Computed values

We ran PBEsol on GePb₃ (space group P4̄m2) (at 2 GPa) and found that its N(E) within ~0.2 eV of EF is 0.225 states/eV per atom.

We ran PBEsol on alpha-hafnium metal and found that its N(E) within ~0.2 eV of EF is 0.795 states/eV per atom and its mean Fermi velocity ⟨vF⟩ is 3.969 10⁵ m/s.

When NbTaSi2 (space group Pmm2) (-2% uniaxial strain along [001]) is calculated with PBEsol, the N(E) within ~0.2 eV of EF is 0.382 states/eV per atom, the mean Fermi velocity ⟨vF⟩ is 6.999 10⁵ m/s, the energy relative to the unstrained structure is 3.350 meV per atom and the uniaxial tensile stress (negative in compression) is -3.459 GPa.

We ran PBEsol on CGe₂HfSi₂ (space group P3m1) and found that its N(E) within ~0.2 eV of EF is 0.149 states/eV per atom.